With PBEsol (partly with r2SCAN force constants) + T-matrix, we obtain for La_Si in 3C-SiC (uncharged, spin magnetic moment 1 μ_B) (remark: not checked against measurements; leaves out scattering by the defect's spin or reorientation; from a small supercell, whose images affect the defect strongly; sensitive to a small gap between the defect's levels) a lowest frequency of resonant phonon scattering, identified from phase shifts, sharp or broad of 1.7 THz.